DFT results

crystal; symmetry; system; method; remark; total energy minus that of the P3m1 configuration in which 50% of pairs are unlike [meV/atom]
hexagonal O8 Si3 Ti1; P-6m2; P-6m2-type order, 50% pairs of dissimilar atoms; DFT (PBEsol); -; 0.270
NaLiSe2; P63/mmc; -; PBE+D3(BJ); doubtful: it includes the strain energy of another functional's geometry; -8.439